[GGA-PBEsol] tetragonal magnesium chromium selenide MgCr5Se8 [I-4m2, No. 119], substitutional Cl impurity at the Se site (next to 4 Cr), on 1 of 16 sublattice sites: a-axis lattice constant = 7.444 Å, cell parameter along the c axis = 10.55 Å, mean dopant–neighbour distance over the 4 closest atoms = 2.537 Å, per-atom volume change ΔV/V0 = 0.246 %